Calculated properties

r²SCAN predicts that NaLiTe (space group P4/nmm) (remark: without LO-TO splitting) has a top optical phonon of 360 cm-1. GGA-PBE predicts that CaSbCl (space group Fmmm) (on the lattice of CaSbBr) has a density of states within about 0.2 eV of the Fermi level of 0.219 states/eV per atom. DFT-LDA gives trigonal Al3As2Sb (space group P3m1) a volume of 24.3 Å³/atom. DFT-LDA gives monoclinic AuInSn3 (space group Cc) a density of states within about 0.2 eV of the Fermi level of 0.432 states/eV per atom.